DFT results

## CH$_{3}$C(CH$_{2}$)CH$_{3}$ ligand detachment from Sc(CH$_{3}$C(CH$_{2}$)CH$_{3}$)Br$_{2}$* to give ScBr$_{2}$* and CH$_{3}$C(CH$_{2}$)CH$_{3}$* on the Al/Sc termination of Al$_{3}$Sc(111)
harmonic transition-state theory on optB88-vdW//rev-vdW-DF2 results
remark: the same calculation in rev-vdW-DF2 missed its lab check on barriers
log10 of the rate constant of the forward reaction in s⁻¹ at 200 °C: 3.9
log10 of the rate constant of the forward reaction in s⁻¹ at 300 °C: 5.3
log10 of the rate constant of the forward reaction in s⁻¹ at 400 °C: 6.2
log10 k$_{b}$ (s⁻¹ per site, unit coverages) at 300 °C: 8.6

## (110) RuAl with 6.0 Cl nm⁻² on its terrace, etch step *AlCl + *Cl → AlCl2(g) (the Al is an adatom, and takes Cl from the terrace), 1.00 nm² surface cell
transition-state theory on r²SCAN+rVV10 results
remark: not checked against measurements; its electronic state is in doubt; r2SCAN+rVV10's magnetism here may be an artefact; the products lie above the transition state
lg(k/s⁻¹) for passage over the barrier at 25 °C: 8.2
lg(k/s⁻¹) for passage over the barrier at 250 °C: 10.2
lg(k/s⁻¹) for passage over the barrier at 600 °C: 11.3

## a-InGaZnO$_{4}$, O atom (neighbours Zn at 1.91 Å (which has 4 O), Zn at 2.06 Å (5 O), In at 2.09 Å (5 O), In at 2.28 Å (6 O)), pristine structure from quench run 6, 1 eV line broadening, absolute energy scale set by the measured peak of ZnO
LAK with a full core hole on r²SCAN geometries results
remark: not checked against measurements; a learned potential made the glass
maximum cross-section σ$_{max}$ of the 1st of 4 O K-edge absorption peaks: 1.12 Mb
O K-edge XAS intensity at the top of peak 2 of 4 (as a cross section): 0.60 Mb
O K-edge NEXAFS cross section at the 3rd of 4 maxima: 0.61 Mb
O K-edge XAS peak cross-section (peak 4 of 4): 0.62 Mb

## gaseous VI3, name: vanadium triiodide
ωB97X-D3(BJ) results
Hirshfeld charge of the vanadium atom: 0.27 e
Hirshfeld charge per I atom: -0.10 e
Hirshfeld spin on V: 2.00
Hirshfeld spin population ρ$_{spin}$ of each I: 0.01

## SrIrIn$_{4}$ (space group Pmma, orthorhombic), r2SCAN-optimized geometry with lattice parameters b < c < a
PBEsol + Boltzmann transport with a constant mean free path results
remark: not checked against measurements
orbital MR (B ⊥ I, Bλ = 100 T nm, three-axis average): 1.9 %
orbital MR (B ⊥ I, Bλ = 1000 T nm, three-axis average): 54 %
orbital LMR at B × MFP = 100 T nm (mean of three axes): 0.54 %
orbital LMR at B × MFP = 1000 T nm (mean of three axes): 9.2 %

## IrAl growth by thermal ALD from iridium acetylacetonate, Ir(acac)3, and then Al(CH$_{3}$)$_{3}$ on IrAl(110) with Al/Ir termination, doses: 10 Pa for 2 s then 100 Pa for 10 s, with 5 s purges, acac: acetylacetonate
a mean-field microkinetic model on RPBE//rev-vdW-DF2 (worse than guessing on published processes) results
remark: this model missed its lab check; the model has no sink for the precursor's carbon, so any that stays limits growth; no growth of IrAl, with solid C favoured; that may be false, as this functional puts deposition too far uphill
net Al gain per ALD cycle at a substrate temperature of 100 °C: 0.00 atoms/nm²
net Ir gain per ALD cycle at a substrate temperature of 100 °C: 0.00 atoms/nm²
net Al gain per ALD cycle at a substrate temperature of 200 °C: 0.00 atoms/nm²
net Ir gain per ALD cycle at a substrate temperature of 200 °C: 0.00 atoms/nm²
net Al gain per ALD cycle at a substrate temperature of 300 °C: 0.00 atoms/nm²
net Ir gain per ALD cycle at a substrate temperature of 300 °C: 0.00 atoms/nm²

## free pair of neutral oxygen and magnesium atoms, lowest electronic state found, relative to the separated-atom limit
scalar-relativistic ωB97M-V results
remark: not checked against measurements
V(r = 0.3 Å): 1021.9 eV
V(r = 0.35 Å): 705.5 eV
V(r = 0.4 Å): 495.8 eV
V(r = 0.45 Å): 354.9 eV
V(r = 0.5 Å): 258.9 eV
V(r = 0.6 Å): 145.8 eV

## m-ZrO$_{2}$($\bar{1}$11) surface hydroxylated with 4.5 bridge-bonded OH per nm², reaction O-H* + Hf(NMe2)4 → O-Hf(NMe2)3* + HNMe2 (first ligand exchange), 1.33 nm² surface cell
transition-state theory on r²SCAN+rVV10 results
remark: this method missed its lab check on barriers
lg(k/s⁻¹), adsorbed state → TS, at 100 °C: 9.9
lg(k/s⁻¹), adsorbed state → TS, at 200 °C: 10.6
lg(k/s⁻¹), adsorbed state → TS, at 300 °C: 11.0
lg(k/s⁻¹), adsorbed state → TS, at 400 °C: 11.3

## solid SbCl5, molecular crystal, space group C2221
rev-vdW-DF2 results
density: 2.674 g cm⁻³
length of the shortest crystallographic axis: 7.390 Å
intermediate unit cell dimension: 7.876 Å
longest lattice parameter: 12.761 Å

## CHCHCHCHCH adsorbed on Al-terminated θ-CuAl2(001)
RPBE//rev-vdW-DF2 results
remark: the same calculation in rev-vdW-DF2 missed its lab check
formation energy relative to CH$_{4}$(g) and H$_{2}$(g): 6.56 eV

## clean Mo(110), MoO2Br2 adsorbed on a full inhibitor layer of aniline (bound by aniline → C6H6N* + ½ H2; 2.6 per nm²), 1.54 nm² supercell
transition-state theory on optB88-vdW//r²SCAN+rVV10 results
remark: not checked against measurements; the adsorbed precursor has a lower state, perhaps behind a barrier; the inhibitors move aside, over an unknown barrier; with estimated vibrations
Arrhenius activation energy E$_{a}$,des for desorption of the intact molecule, T = 400 °C: 0.92 eV
log10[k$_{des}$,mol (s⁻¹)] at 250 °C: 9.3
log10[k$_{des}$,mol (s⁻¹)] at 400 °C: 11.3
log10[k$_{des}$,mol (s⁻¹)] at 550 °C: 12.5

## the gas-phase reaction TiCl3(NH2) → TiCl2(NH2) + Cl
ωB97M-V//PBE0-D3(BJ) results
bond dissociation enthalpy at 298 K: 368.8 kJ/mol
reaction Gibbs free energy at 298 K and 1 bar: 331 kJ/mol
reaction Gibbs free energy at 500 K and 1 bar: 304 kJ/mol
reaction Gibbs free energy at 700 K and 1 bar: 278 kJ/mol

## 2H-aluminum nitride, antisite nitrogen on the aluminum sublattice (N$_{Al}$), total magnetization (μB): 1 for q = -1, 2 for q = -2
HISS results
remark: the carrier changes its orbital on the way; one vibration describes it poorly; from an extrapolated curve; such barriers missed their lab check, and real ones can be far lower
classical barrier to electron trapping by the defect in charge state -1, from configuration-coordinate curves: 0.29 eV
classical barrier to hole trapping by the defect in charge state -2, from configuration-coordinate curves: 2.30 eV

## amorphous InGaZnO_x (In/Ga/Zn molar ratio 4/2/3), Zn atom (bonded to 4 O; 3.61 Å from the defect) at an O vacancy (charge 0; the missing O was bonded to 2 In and 1 Ga; nearest metals Ga at 1.6 Å, In at 1.8 Å, In at 1.9 Å, In at 3.1 Å and Ga at 3.3 Å)
HSE06 on r²SCAN geometries results
remark: such values missed their lab check; a learned potential made the glass
nuclear quadrupole coupling constant C_Q of ⁶⁷Zn: -19.4 MHz

## reaction RuO(dmbd)* → RuO* + dmbd* on Ru(10-15), dmbd: 2,3-dimethylbutadiene
optB88-vdW//rev-vdW-DF2 results
remark: the same calculation in rev-vdW-DF2 missed its lab check
intrinsic activation energy of the surface step, from the adsorbed reactant: 0.25 eV

## amorphous InGaZnO_x (In/Ga/Zn molar ratio 1/2/1), O atom (bonded to 2 Ga and 1 Zn at 1.83 to 2.03 Å), pristine structure from quench run 4
LAK on r²SCAN geometries results
remark: such values missed their lab check; a learned potential made the glass
C_Q(¹⁷O): -5.16 MHz

## gaseous In(NMe2)3⁻, doublet, anion of: tris(dimethylamido)indium
ωB97X-D3(BJ) results
Hirshfeld charge of the indium atom: 0.31 e
Hirshfeld group charge per coordinated dimethylamide: -0.44 e
Hirshfeld spin on In: 0.63
spin population per NMe2 group (Hirshfeld): 0.13

## aqueous cleavage of the Ge-O bond of Ge(OH)3-OSiH3 (a cluster model of SiGe's oxide) by acetic acid, with 3 extra explicit water molecules and 1 M etchant, via an associative route
ωB97M-V/SMD//B3LYP-D4 results
remark: this method missed its lab check
electronic energy of the pre-reaction complex with respect to the separated reactants: -47.5 kJ/mol
electronic energy of TS1 (Ge–O bond formation and H transfer) relative to the separated reactants: -20.5 kJ/mol
electronic energy of INT1 (adduct) relative to the isolated reactants: -38.1 kJ/mol
electronic energy of TS2 (H transfer) relative to the separated reactants: -5.1 kJ/mol
electronic energy of the second intermediate (adduct) relative to the isolated reactants: -22.3 kJ/mol
ΔE(TS3, Ge–O cleavage) relative to isolated reactants: -17.9 kJ/mol

## gas-phase dissociative electron attachment e⁻ + ZrH(NHMe)3 → Zr(NHMe)3 + H⁻
PBE0-D3(BJ)//ωB97X-D3(BJ) results
remark: not checked against measurements
thermodynamic threshold energy at 0 K: 2.42 eV

## clean Cu(111), ordered monolayer of the thiol C11H24OS (R-SH → RS* + ½ H2, R = 11-hydroxyundecyl)
optB88-vdW on rev-vdW-DF2 geometries results
remark: not checked against measurements; without the metal adatoms that real thiolates bind; a small difference, which magnifies errors
reaction energy per additional molecule as coverage goes from 3.64 to 4.55 nm⁻² (negative if favourable): -2.4 eV
reaction energy per additional molecule as coverage goes from 4.55 to 5.21 nm⁻² (negative if favourable): -2.7 eV

## amorphous InGaZnO_x (In/Ga/Zn molar ratio 1/3/6), Zn atom (bonded to 5 O; to 4 O without the defect; 3.63 Å from the defect) at an O vacancy (charge +2; the missing O was bonded to 1 Ga and 3 Zn; nearest metals Zn at 2.0 Å, Zn at 2.5 Å, Zn at 2.7 Å, Ga at 2.8 Å and Ga at 3.1 Å)
HSE06 on r²SCAN geometries results
remark: such values missed their lab check; a learned potential made the glass; includes a lasting rearrangement of the glass
nuclear quadrupole coupling constant C_Q of ⁶⁷Zn: 23.2 MHz

## the aqueous cleavage of the Si-N bond of SiF3-N(SiH3)2 (a cluster model of silicon nitride) by two HF, 3 further explicit waters, etchant at 1 mol/L, its parts already together, associative path
ωB97M-V/C-PCM//B3LYP-D4 results
remark: this method missed its lab check
G$_{rel}$ of the reactant complex (RC) at 25 °C, with the infinitely separated reactants set to zero: 36.5 kJ/mol
ΔG(separated reactants → TS1) for Si-F formation with 2 H transfers at 25 °C: 51.4 kJ/mol
Gibbs energy change from the separated reactants to the first intermediate (adduct) at 25 °C: 28.2 kJ/mol
ΔG‡(TS2, H transfer) measured from the separated reactants at 25 °C: 34.8 kJ/mol
ΔG(separated reactants → adduct Int2) at 25 °C: 15.3 kJ/mol
G$_{rel}$ of the 3rd TS (Si-O bond-forming step, T = 25 °C, zero at separated reactants): 20.7 kJ/mol

## hydrogenated amorphous silicon, with 10% H (modelled as H12Si108), reaction Si-H + HF → Si-F + H2 of one molecule with one Si-H bond, at one 1.5 Å bond picked as typical, with the attacked Si bonded to H at 1.50, Si at 2.30, Si at 2.30 and Si at 2.36 Å, and the leaving H to 1 Si
rev-vdW-DF2 on r²SCAN+rVV10 geometries results
remark: barely checked against measurements; a learned potential made the glass; some cells of the glass have a lower form; probably about 0.2 eV too low, to judge by coupled cluster on molecules
E$_{TS}$ (vs. free gas + empty glass): 1.12 eV

## N on O's site in amorphous In-Zn oxide (In:Zn = 1:1), at an O site originally bonded to Zn at 1.95 Å, In at 2.05 Å, In at 2.11 Å
DD-PBE0 results
remark: a learned potential made the glass; not checked against measurements, and a related check on crystals missed; a single hole may be bound too weakly; one site in one model
(0/1+) donor level below the conduction band: 0.25 eV
(1−/0) acceptor level below the conduction band: 0.82 eV
(0/1+) donor level above the valence band: 2.51 eV
(1−/0) acceptor level above the valence band: 1.94 eV

## gaseous PbF3
PBE0-D3(BJ) results
dipole moment: 3.38 D
ε$_{HOMO}$: -9.40 eV
calculated HOMO/LUMO gap, ΔE$_{H}$-L: 2.94 eV
E$_{ZPVE}$: 11.3 kJ/mol
standard molar entropy S°_m(298 K): 332 J/(mol K)
strongest IR band position (harmonic): 516 1/cm

## bare TiN(100), surface Ti atom (bonded to 5 N, and to O of the adsorbate; 0.1 Å below the adsorbate-free surface's top heavy atom) beside intact adsorbed MeOH, coverage 0.86 per nm²
RPBE ΔSCF on r²SCAN+rVV10 geometries results
remark: its lab check passed, but had no case like this; its calibration, in a metal, may not carry over
binding energy E$_{b}$ of the titanium 2p3/2 level with respect to the Fermi energy after calibration to one experimental line: 454.88 eV

## gas-phase dissociative ionization e⁻ + PMe2(SMe) → PMe(SMe)⁺ + CH3 + 2 e⁻
PBE0-D3(BJ)//ωB97X-D3(BJ) results
remark: not checked against measurements
thermodynamic threshold energy at 0 K: 9.96 eV

## the reaction chain-C6* → 2 CCC* on Al-terminated Al3Ti(110), chain-C6: a chain of bare carbon atoms
r²SCAN+rVV10//rev-vdW-DF2 results
remark: the same calculation in rev-vdW-DF2 missed its lab check; the surface itself rearranges
intrinsic activation energy of the surface step, from the adsorbed reactant: 0.30 eV

## abstraction reaction HfCl$_{4}$ + SiH$_{3}$ → HfCl$_{3}$ + SiH$_{3}$Cl in the gas phase
PW6B95-D3(BJ)//ωB97X-D3(BJ) results
remark: the same calculation in ωB97M-V missed its lab check on activation energies; the saddle lies below the separated products; strong spin-orbit coupling is left out
ΔH‡(298 K) relative to separated reactants on the doublet surface: 27.5 kJ/mol

## free pair of neutral boron and sodium atoms, lowest electronic state found, relative to the separated-atom limit
scalar-relativistic MP2 results
remark: not checked against measurements
V(r = 0.05 Å): 11364.7 eV
V(r = 0.07 Å): 7280.3 eV
V(r = 0.1 Å): 4361.1 eV
V(r = 0.125 Å): 3069.7 eV
V(r = 0.15 Å): 2257.1 eV
V(r = 0.2 Å): 1343.3 eV

## reaction [Zn(H$_{2}$O)$_{6}$]²⁺ + C$_{6}$H$_{4}$O$_{2}$²⁻ ⇌ [Zn(C$_{6}$H$_{4}$O$_{2}$)(H$_{2}$O)$_{4}$] + 2 H$_{2}$O in aqueous solution, ligand, in any protonation state: catecholate
ωB97M-V/C-PCM//B3LYP-D4 with no outer waters results
remark: the same calculation in ωB97M-V/SMD missed its lab check
log10 K$_{assoc}$ at T = 25 °C: 32.9

## H interstitial in 2:1:3 (In:Ga:Zn) amorphous In-Ga-Zn oxide, sample #2 (162 atoms), Fermi level at the CBM, relative to ½H$_{2}$
DD-PBE0 results
remark: a learned potential made the glass; not checked against measurements
formation energy of the most favorable site in the +1 charge state: -0.96 eV
defect formation energy at the lowest-energy site (q = -1, only the hydride counted for q = -1): 0.32 eV